Computed values

r²SCAN on HSE06 geometries predicts that the complex formed by a vanadium dopant on a silicon site and fluorine in an interstitial position in 4H-carborundum (4H polytype, charge -1, spin 1/2, on the hexagonal site of Si, about Cs symmetry, nucleus: V with 1 F at 1.89 Å and 4 C at 1.99 to 2.03 Å, part of the defect and with the most spin) (remark: transition-metal guests' couplings missed their lab check; the orbital term is left out, and may be large) has an isotropic ⁵¹V hyperfine coupling a of -23.4 MHz and an axial ⁵¹V hyperfine coupling b (A∥ = a + 2b) of -81.0 MHz.

PBEsol on HSE06 geometries gives a vanadium dopant on a silicon site in β-trisilicon tetranitride in P6₃/m, #176 (charge 0, spin 1/2, about Cs symmetry, nucleus: V with 4 N at 1.84 to 1.87 Å, part of the defect and with the most spin) (remark: transition-metal guests' couplings missed their lab check; the orbital term is left out, and may be large) an isotropic ⁵¹V hyperfine coupling a of -75.8 MHz and an axial ⁵¹V hyperfine coupling b (A∥ = a + 2b) of 90.4 MHz.

r²SCAN on HSE06 geometries gives a vanadium dopant on a germanium site in tetragonal germanium(IV) oxide (charge -1, spin 1, about D2h symmetry, nucleus: V with 6 O at 1.97 Å, part of the defect and with the most spin) (remark: transition-metal guests' couplings missed their lab check; the orbital term is left out, and may be large) an isotropic ⁵¹V hyperfine coupling a of -95.8 MHz and an axial ⁵¹V hyperfine coupling b (A∥ = a + 2b) of 32.9 MHz.

r²SCAN on HSE06 geometries gives a vanadium dopant on a titanium site in rutile titanium(IV) oxide (charge -1, spin 1, about D2h symmetry, nucleus: V with 6 O at 2.00 to 2.01 Å, part of the defect and with the most spin) (remark: transition-metal guests' couplings missed their lab check; the orbital term is left out, and may be large) an isotropic ⁵¹V hyperfine coupling a of -89.2 MHz and an axial ⁵¹V hyperfine coupling b (A∥ = a + 2b) of 26.3 MHz.

r²SCAN on HSE06 geometries gives a vanadium dopant on a lanthanum site in hexagonal lanthanum sesquioxide in P-3m1, #164 (charge 0, spin 1, about C3v symmetry, nucleus: V with 4 O at 1.91 to 1.97 Å, part of the defect and with the most spin) (remark: transition-metal guests' couplings missed their lab check; the orbital term is left out, and may be large) an isotropic ⁵¹V hyperfine coupling a of -90.4 MHz and an axial ⁵¹V hyperfine coupling b (A∥ = a + 2b) of 47.2 MHz.